compound  space group  case  theory  remark  result
V<sub>3</sub>Cu  Cmmm  at 5 GPa  DFT (r2SCAN)  without LO-TO splitting  top zone-centre optical mode 294 1/cm
NaAlTe<sub>2</sub>  C2  -  DFT (PBEsol)  without LO-TO splitting  top zone-centre optical mode 357 1/cm
W3Cr  Pm-3n  -  rMS-RPBEl  doubtful  electronic density of states near the Fermi level (within about 0.2 eV) 0.398 states/eV per atom
Cd<sub>3</sub>HgSTe<sub>3</sub>  P3m1  -0.5% uniaxial strain along [11-20]  hybrid DFT (HSE06)  -  theoretical minimum direct band gap 0.352 eV
Au<sub>2</sub>Cu<sub>2</sub>SnIn  I4mm  -  DFT (r2SCAN)  -  atomic volume 18 Å^3/atom
ZrNi<sub>2</sub>P<sub>2</sub>  I4/mmm  -0.5% biaxial strain in the (100) plane  CHGNet 0.3.0 (machine-learned potential)  without LO-TO splitting  top zone-centre optical mode 324 1/cm
MgSiPSb  Cc  -  MACE-MPA-0+D3(BJ) (machine-learned potential)  -  formation energy -0.2 eV/atom
2H-silver aluminium oxide  -  +2.25% uniaxial strain along [1-100]  DFT (PBEsol)  -  strain energy per atom 4.276 meV/atom; σ (uniaxial, tension positive) 5.737 GPa